Relaxed structures from a DFT study of C on B's site next to Mg on B's site in BN (P63/mmc); at the measured lattice

They can include metastable forms, forms that only their symmetry keeps from distorting, and reference structures, such as a clean host or a free molecule. Many lattices were held, and may come from another functional. Learned potentials proposed many of the starting structures, and made any amorphous part.

A supercell with the defect (46 B, 1 C, 1 Mg and 48 N atoms, charge +1, net moment 1 μB), relaxed in r2SCAN:
96
Lattice="7.512 0 6.661 -7.512 0 6.661 0 -8.6741 -6.661" pbc="T T T"
N -1.244 -7.936 -4.984
B 0.014 -7.217 -4.977
N 1.259 -7.943 -4.928
B -3.789 -7.962 -1.789
B -1.231 -7.962 -1.789
N -0.003 -7.224 -1.752
B -2.51 -5.749 -1.793
N -1.256 -5.053 -1.762
B 1.257 -7.949 -1.703
B 3.754 -7.945 -1.661
N -2.509 -7.224 -1.7
N 2.5 -7.223 -1.679
B 0 -5.774 -1.747
B 2.501 -5.778 -1.681
N 1.246 -5.055 -1.696
N -0.006 -2.886 -1.673
Mg -2.505 -7.257 0.435
N -2.409 -5.582 1.453
N -3.827 -8.04 1.648
N -0.067 -5.713 1.645
B -3.707 -4.979 1.628
C -1.265 -4.975 1.614
N -1.18 -8.03 1.658
N 1.24 -7.917 1.718
N 3.754 -7.932 1.673
B -4.987 -7.221 1.72
B -0.036 -7.212 1.71
B 2.497 -7.211 1.676
B 5.013 -7.217 1.655
N -4.944 -5.766 1.652
N 2.482 -5.769 1.66
N 5.013 -5.778 1.66
B -6.219 -5.056 1.668
B 3.755 -5.06 1.662
B 1.238 -5.034 1.665
N -3.751 -3.553 1.717
N -1.227 -3.601 1.727
N 1.255 -3.606 1.689
N 3.762 -3.624 1.687
B -2.504 -2.854 1.71
B 0.032 -2.866 1.722
B 2.516 -2.902 1.705
N 2.496 -1.472 1.745
N -2.492 -1.422 1.697
N 0.005 -1.433 1.72
B -1.241 -0.701 1.694
B 1.264 -0.716 1.732
N 2.496 -7.224 4.909
B 2.492 -5.775 4.923
N 3.75 -5.053 4.907
B -2.51 -1.449 4.934
N -3.763 -0.72 4.917
N -1.255 -0.72 4.921
B -1.262 -7.945 5.001
B 1.236 -7.95 4.958
N -2.509 -7.222 5.016
N -0.006 -7.223 4.983
B -2.51 -5.78 5
B -0.008 -5.778 4.986
N -3.761 -5.054 4.993
N -1.257 -5.054 4.994
N 1.248 -5.055 4.967
B -6.267 -3.609 4.98
B -3.763 -3.612 4.987
B -1.257 -3.612 4.992
B 1.248 -3.609 4.986
B 3.75 -3.6 4.957
B 6.254 -3.601 4.951
N -5.015 -2.887 4.987
N -2.509 -2.886 4.978
N -0.003 -2.887 4.989
N 2.5 -2.886 4.99
N 5.003 -2.886 4.981
B -5.023 -1.447 4.963
B 0.003 -1.446 4.968
B 2.502 -1.439 4.998
B 5.002 -1.437 5.001
N 1.248 -0.718 4.983
N 3.752 -0.717 5.007
N 6.254 -0.717 5.007
N 0.029 -5.776 8.326
B -1.233 -5.062 8.325
N -1.235 -3.624 8.348
N 1.276 -3.612 8.349
B 3.759 -0.7 8.35
B -2.491 -2.911 8.379
B 0.019 -2.906 8.366
B 2.501 -2.852 8.372
N -2.495 -1.478 8.438
N 0.022 -1.467 8.403
N 2.503 -1.412 8.37
B -3.756 -0.766 8.422
B -1.236 -0.762 8.423
B 1.247 -0.699 8.383
N 1.246 -0.718 11.642
B -0.01 -1.439 11.657

A supercell with the defect (46 B, 1 C, 1 Mg and 48 N atoms, charge +1, net moment 1 μB), relaxed in HSE06:
96
Lattice="7.512 0 6.661 -7.512 0 6.661 0 -8.6741 -6.661" pbc="T T T"
N -1.244 -7.937 -4.981
B 0.013 -7.218 -4.976
N 1.26 -7.943 -4.935
B -3.787 -7.961 -1.778
B -1.23 -7.961 -1.781
B -2.508 -5.748 -1.784
N -1.255 -5.052 -1.755
B 1.258 -7.949 -1.704
B 3.756 -7.944 -1.666
N -2.508 -7.224 -1.689
N -0.001 -7.223 -1.747
N 2.502 -7.222 -1.683
B 0.002 -5.774 -1.743
B 2.502 -5.778 -1.683
N 1.247 -5.055 -1.696
N -0.005 -2.885 -1.677
Mg -2.493 -7.247 0.444
N -2.41 -5.574 1.463
N -3.833 -8.047 1.638
N -0.073 -5.714 1.645
B -3.708 -4.974 1.634
C -1.263 -4.972 1.618
N -1.19 -8.031 1.671
N 1.237 -7.917 1.719
N 3.753 -7.932 1.678
B -4.992 -7.218 1.722
B -0.042 -7.217 1.712
B 2.495 -7.214 1.681
B 5.012 -7.218 1.66
N -4.943 -5.765 1.662
N 2.48 -5.771 1.664
N 5.012 -5.78 1.666
B -6.219 -5.056 1.674
B 3.752 -5.063 1.665
B 1.234 -5.037 1.665
N -3.752 -3.55 1.717
N -1.227 -3.602 1.724
N 1.254 -3.608 1.686
N 3.761 -3.627 1.685
B -2.503 -2.854 1.71
B 0.031 -2.867 1.718
B 2.515 -2.906 1.699
N 2.497 -1.474 1.732
N -2.492 -1.422 1.697
N 0.006 -1.433 1.714
B -1.241 -0.702 1.694
B 1.265 -0.717 1.724
N 2.498 -7.224 4.918
B 2.493 -5.774 4.929
N 3.752 -5.053 4.914
B 6.256 -3.6 4.95
B -2.509 -1.448 4.938
N -3.761 -0.719 4.924
N -1.254 -0.719 4.926
B -1.26 -7.944 4.995
B 1.237 -7.949 4.96
N -2.508 -7.221 5.012
N -0.005 -7.222 4.982
B -2.508 -5.779 4.998
B -0.007 -5.778 4.986
N -3.76 -5.054 4.991
N -1.255 -5.054 4.993
N 1.249 -5.055 4.968
B -6.266 -3.608 4.977
B -3.762 -3.611 4.986
B -1.255 -3.611 4.991
B 1.25 -3.608 4.984
B 3.751 -3.599 4.956
N -5.013 -2.886 4.984
N -2.507 -2.885 4.977
N -0.002 -2.886 4.986
N 2.502 -2.885 4.985
N 5.005 -2.885 4.977
B -5.021 -1.446 4.963
B 0.005 -1.445 4.966
B 2.504 -1.439 4.992
B 5.004 -1.436 4.993
N 1.25 -0.717 4.979
N 3.753 -0.716 4.999
N 6.256 -0.716 5
N 0.029 -5.777 8.331
B -1.233 -5.064 8.329
N -1.235 -3.627 8.349
N 1.276 -3.613 8.351
B -2.491 -2.915 8.375
B 0.019 -2.908 8.365
B 2.5 -2.851 8.372
N -2.494 -1.482 8.427
N 0.022 -1.47 8.397
N 2.503 -1.412 8.368
B -3.753 -0.777 8.413
B -1.232 -0.764 8.416
B 1.245 -0.7 8.381
B 3.758 -0.701 8.352
N 1.247 -0.717 11.64
B -0.008 -1.439 11.651

A supercell with the defect (46 B, 1 C, 1 Mg and 48 N atoms, charge +1, net moment 1 μB), relaxed in PBEsol:
96
Lattice="7.512 0 6.661 -7.512 0 6.661 0 -8.6741 -6.661" pbc="T T T"
N -1.242 -7.936 -4.976
B 0.017 -7.217 -4.971
N 1.262 -7.942 -4.918
B -3.79 -7.961 -1.809
B -1.234 -7.961 -1.809
N -0.004 -7.224 -1.765
B -0.002 -5.774 -1.758
B -2.512 -5.75 -1.81
N -1.258 -5.053 -1.775
B 1.254 -7.949 -1.71
B 3.752 -7.945 -1.657
N -2.511 -7.225 -1.73
N 2.498 -7.223 -1.678
B 2.498 -5.778 -1.681
N 1.244 -5.055 -1.701
N -0.008 -2.886 -1.678
Mg -2.507 -7.276 0.413
N -2.406 -5.585 1.417
N -4.942 -5.766 1.637
N -0.066 -5.712 1.635
B -3.705 -4.983 1.608
C -1.261 -4.976 1.599
N -3.819 -8.036 1.659
N -1.183 -8.025 1.667
N 1.239 -7.915 1.723
N 3.756 -7.932 1.678
B -4.982 -7.222 1.718
B -0.036 -7.206 1.708
B 2.499 -7.211 1.679
B 5.015 -7.217 1.66
N 2.484 -5.769 1.662
N 5.015 -5.778 1.664
B -6.216 -5.056 1.666
B 3.756 -5.06 1.667
B 1.239 -5.035 1.666
N -3.749 -3.556 1.718
N -1.226 -3.604 1.73
N 1.256 -3.606 1.698
N 3.763 -3.623 1.698
B -2.5 -2.857 1.716
B 0.031 -2.867 1.735
B 2.518 -2.901 1.719
N -2.491 -1.423 1.708
N 0.007 -1.433 1.736
B -1.239 -0.702 1.707
B 1.266 -0.715 1.748
N 2.498 -1.47 1.763
N 2.494 -7.224 4.896
B 2.49 -5.775 4.912
N 3.748 -5.053 4.894
B 6.253 -3.601 4.943
B -2.512 -1.449 4.925
N -3.765 -0.72 4.906
N -1.257 -0.72 4.911
B -1.264 -7.945 5.006
B 1.234 -7.949 4.952
N -2.511 -7.222 5.024
N -0.008 -7.223 4.984
B -2.512 -5.78 5.008
B -0.01 -5.778 4.987
N -3.763 -5.054 4.997
N -1.259 -5.054 4.999
N 1.246 -5.055 4.963
B -6.269 -3.609 4.975
B -3.765 -3.612 4.987
B -1.259 -3.612 4.992
B 1.246 -3.609 4.983
B 3.748 -3.601 4.95
N -5.016 -2.887 4.983
N -2.511 -2.886 4.976
N -0.005 -2.887 4.986
N 2.498 -2.886 4.986
N 5.001 -2.886 4.976
B -5.024 -1.446 4.956
B 0.001 -1.446 4.961
B 2.5 -1.44 4.996
B 5 -1.437 5.001
N 1.246 -0.718 4.979
N 3.75 -0.717 5.009
N 6.253 -0.717 5.009
N 0.032 -5.776 8.328
B -1.23 -5.062 8.33
N -1.234 -3.624 8.358
N 1.277 -3.611 8.354
B -2.489 -2.911 8.393
B 0.02 -2.905 8.378
B 2.503 -2.853 8.381
N 0.022 -1.464 8.42
N 2.504 -1.412 8.382
B -3.754 -0.762 8.438
B -1.237 -0.759 8.44
B 1.247 -0.697 8.396
B 3.761 -0.701 8.36
N -2.494 -1.478 8.456
N 1.244 -0.718 11.637
B -0.011 -1.439 11.654

A supercell with the defect (46 B, 1 C, 1 Mg and 48 N atoms, charge +1, net moment 1 μB), relaxed in RPBE:
96
Lattice="7.512 0 6.661 -7.512 0 6.661 0 -8.6741 -6.661" pbc="T T T"
B 0.017 -7.217 -4.988
N 1.263 -7.941 -4.926
B -3.79 -7.962 -1.804
B -1.232 -7.962 -1.803
N -0.003 -7.224 -1.758
B -0.001 -5.774 -1.755
B -2.511 -5.749 -1.811
N -1.257 -5.053 -1.777
B 1.255 -7.95 -1.697
B 3.753 -7.946 -1.654
N -2.51 -7.225 -1.734
N 2.499 -7.223 -1.673
B 2.499 -5.779 -1.679
N 1.245 -5.056 -1.694
N -0.007 -2.886 -1.66
Mg -2.506 -7.287 0.411
N -2.409 -5.59 1.414
B 5.014 -7.217 1.636
N -4.943 -5.765 1.636
N 2.483 -5.768 1.641
N 5.015 -5.777 1.637
N -0.065 -5.714 1.631
B 3.756 -5.059 1.643
B -3.705 -4.983 1.609
C -1.264 -4.978 1.597
N -3.813 -8.032 1.68
N -1.189 -8.021 1.69
N 1.238 -7.915 1.712
N 3.755 -7.931 1.656
N 6.27 -7.935 1.663
B -4.981 -7.22 1.723
B -0.038 -7.207 1.711
B 2.497 -7.211 1.66
B -6.216 -5.055 1.655
B 1.239 -5.034 1.652
N -3.75 -3.556 1.718
N -1.228 -3.602 1.729
N 1.256 -3.605 1.684
N 3.763 -3.622 1.677
B -2.502 -2.856 1.711
B 0.031 -2.866 1.725
B 2.517 -2.9 1.704
N -2.492 -1.422 1.694
N 0.006 -1.432 1.723
B -1.24 -0.701 1.69
B 1.266 -0.714 1.738
N 2.498 -1.469 1.757
N 2.495 -7.224 4.902
B 2.49 -5.775 4.916
N 3.748 -5.053 4.895
B -2.511 -1.45 4.941
N -3.764 -0.721 4.922
N -1.257 -0.721 4.927
B -1.263 -7.945 5.009
B 1.235 -7.95 4.965
N -2.51 -7.223 5.017
N -0.008 -7.223 4.989
B -2.511 -5.78 5
B -0.009 -5.779 4.989
N -3.763 -5.055 4.993
N -1.258 -5.055 4.996
N 1.246 -5.056 4.97
B -6.269 -3.609 4.989
B -3.765 -3.612 4.995
B -1.258 -3.612 5.001
B 1.247 -3.609 4.998
B 3.748 -3.601 4.962
B 6.253 -3.601 4.953
N -5.016 -2.888 5.001
N -2.51 -2.887 4.989
N -0.005 -2.888 5.004
N 2.499 -2.886 5.005
N 5.002 -2.887 4.991
B -5.024 -1.447 4.977
B 0.002 -1.447 4.982
B 2.501 -1.44 5.016
B 5.001 -1.438 5.016
N 1.247 -0.718 5
N 3.75 -0.718 5.024
N 6.253 -0.717 5.023
N 0.031 -5.775 8.309
B -1.231 -5.061 8.307
N -1.234 -3.622 8.339
N 1.276 -3.611 8.342
B 3.76 -0.7 8.344
B -2.49 -2.91 8.379
B 0.019 -2.903 8.364
B 2.502 -2.853 8.372
N 0.021 -1.463 8.414
N 2.504 -1.412 8.37
B -3.754 -0.76 8.445
B -1.238 -0.758 8.448
B 1.246 -0.697 8.386
N -2.495 -1.477 8.46
B -0.011 -1.44 11.673
N 1.245 -0.718 11.659
